Simulation summary

Calculations on the band of the symmetric N-C stretch of CH3 bonded to N (3 modes per cell) at the reacting site after the step Zr-O-H* + Hf(NMe2)4 → Zr-O-Hf(NMe2)3* + HNMe2 (earlier: ZrCl4 binds at O-H and loses Cl as HCl, then H2O replaces the grafted group's Cl with OH, releasing HCl (three times)) on α-cristobalite SiO2(101) with 4.9 single silanols per nm² (1.6 nm² cell) with rev-vdW-DF2 (remark: the product may have lower forms) yield a mean internuclear distance r of the bonds taking part in the stretch of 1.460 angstrom.